DFT results

With HISS, we obtain for •Ge(Ge)_3 with added OH near the interface between GeO2 and Ge(001) (1.4 Å into the Ge from interface 2) (remark: one site in one model; shallow levels aren't counted; a lower structure may be missing; the passivant also bonds to other atoms; its depth differs with its charge) a stable charge across the gap of Ge of 0.00 e.